When CsRbHCl [R3m] is calculated with GGA-PBEsol, the C33 is 20.59 GPa, the C44 is 10.00 GPa, the Poisson's ratio νH in the Hill approximation is 0.257, the longitudinal wave velocity of the polycrystalline aggregate is 2.612 km s⁻¹, the isotropic aggregate VS is 1.494 km s⁻¹ and the θD from the mean sound velocity is 153.5 K.
We ran TASK on KRbCdZn₂Se₄ [Cm, no. 8] (remark: doubtful) and found that its hole effective mass (harmonic mean over directions) is 0.859 m0.
We ran HSE on Pb₃SeTe₂ [Immm, no. 71] (biaxially strained by +2% in the (001) plane) and found that its unit-cell parameter a is 4.610 angstrom, its lattice constant b is 6.549 angstrom, its c-axis lattice parameter is 13.40 angstrom, its crystallographic density Dx is 7.844 g/cc, its average nearest-neighbor distance is 3.179 angstrom and its minimum first-shell distance around Se is 3.114 angstrom.
We ran MS0 on ZrSe2 [P21/m] and found that its computed energy band gap is 1.02 eV. Experiment gives ZrSe2 (1T, P-3m1) a band gap of 1.1 eV.
We ran HSE on Sc₂S₂Te [Immm, no. 71] (biaxially strained by +3% in the (100) plane) and found that its computed energy band gap is 1.47 eV.
When Cs₂SnCl₂I₂ [I4/mmm, no. 139] is calculated with DFT-LDA (remark: doubtful), the direction-averaged optical dielectric constant is 4.953 and the long-wavelength index of refraction (isotropic average) is 2.225.
When ZnSnSeO₆ [P312, no. 149] (at the lattice parameters of CdSnSeO₆) is calculated with DFT-LDA (remark: doubtful), the direction-averaged optical dielectric constant is 4.900 and the long-wavelength index of refraction (isotropic average) is 2.214.
When Mg₄Si₃GeN₈ [P1, no. 1] (-1.2% strain applied along the [010] axis) is calculated with HSE, the computed lowest direct band-gap energy E_dir is 5.571 eV.
When InAlGa₂TeSe₃ [Cm, no. 8] (biaxially strained by +1.6% in the (100) plane) is calculated with rVV10, the volume is 29.2 Å3/atom.
When RbSc₂Cl₇ [Cmmm, no. 65] (biaxially strained by +3% in the (001) plane) is calculated with r2SCAN+D3(BJ), the E_strained − E_unstrained is 14.12 meV/atom and the ⟨σ∥⟩ (tension positive) is 2.705 GPa.
When Ca₂CdBi₂ [Cmc2₁, no. 36] (at the lattice parameters of Sr₂CdBi₂) is calculated with r²SCAN (remark: without LO-TO splitting), the maximum zone-center phonon frequency (no LO-TO splitting) is 175 1/cm.
When WTaTiC₃ [P6̄, no. 174] is calculated with DFT-LDA, the average DOS within approximately ±0.2 eV of the Fermi level is 0.939 states/eV per atom.
When KMg₄Sb₃ [R3̄m, no. 166] is calculated with r²SCAN, the lowest q = 0 optical phonon frequency ν_opt (minus sign if imaginary) is 51.28 1/cm, the κl,avg (300 K) is 2.518 W m-1 K-1, the κ_lat ⊥ c at room temperature is 3.188 W m-1 K-1, the c-axis component of the lattice thermal conductivity tensor at room temperature is 1.179 W m-1 K-1 and the average κL at room temperature (isotopically pure) is 2.537 W m-1 K-1.
When NbOs₃ [Pm3̄m, no. 221] is calculated with r²SCAN, the crystallographic density Dx is 18.49 g/cc, the average nearest-neighbor distance is 2.762 angstrom, the unit-cell parameter a is 3.906 angstrom and the ⟨d⟩ from the Os site to its 12 NNs is 2.762 angstrom.
We ran sX-LDA on LuCu4Ga [Cmmm] and found that its computed energy band gap is 0.00 eV.
We ran GGA-PBEsol on Sc₆Zn₂AlIn₃ [I4mm, no. 107] and found that its bulk modulus K is 78 GPa.
We ran GGA-PBEsol on MnCo [P4/mmm, no. 123] and found that its average DOS within approximately ±0.4 eV of the Fermi level is 1.349 states/eV per atom, its spin polarisation of the electronic states near the Fermi level is 20.48 %, its highest Γ-point phonon frequency of the simulation cell is 302.1 1/cm and its highest spin moment of any atom is 0.836 μB.
When Cd2N2SeS5 [P1] is calculated with rVV10, the heat of formation is 0.09 eV/atom.
We ran HSE on MgLa2SiO6 [I4/m] (+1.2% biaxial strain in the (001) plane) and found that its computed energy band gap is 5.09 eV.
When SrInClBr2 [P21/m] is calculated with DFT-LDA (remark: doubtful: it includes the strain energy of another functional's geometry), the heat of formation is -1.82 eV/atom.
We ran DFT-LDA on RhNiP [F4̄3m, no. 216] and found that its average DOS within approximately ±0.2 eV of the Fermi level is 0.506 states/eV per atom and its ⟨vF⟩ is 4.673 10⁵ m/s.
When Sn₄Te₄SeS [P2/m, no. 10] is calculated with rVV10, the lowest q = 0 optical phonon frequency ν_opt (minus sign if imaginary) is 34.09 1/cm.
We ran r²SCAN on Ba₃GeO [Imma, no. 74] (remark: without LO-TO splitting) and found that its maximum zone-center phonon frequency (no LO-TO splitting) is 305 1/cm.
When CdGaSbS [R3m, no. 160] is calculated with PET-OMAD-S (machine-learned potential), the bulk modulus K is 52 GPa.